We ran r2SCAN meta-GGA on a cadmium substitutional on scandium (Cd_Sc) in cubic SrSc₂O₄ (strontium scandium oxide) (Fd3̄m, #227) (1 out of 8) and found that its substitution energy is 8.13 eV.
We ran DFT (PBEsol) on a lead substitutional on copper (Pb_Cu) in tetragonal AgCuInGaSe₄ (I4̄, #82) (1 out of 4) and found that its substitution energy is 1.14 eV.